Calculated properties

Task: estimate the r²SCAN molecular dynamics result for the recoil ejection of O from the surface of rearranged form of amorphous HfO2 with F (kick along the outward normal to the O atom, which has 2 O-Hf bonds to the surface and lies 2.49 Å below the highest atom, 1.19 nm² cell at 0 K) (remark: not checked against measurements; a learned potential made the glass).
Answer: threshold recoil energy 12.6 eV and threshold recoil energy / frozen-atom removal energy 1.25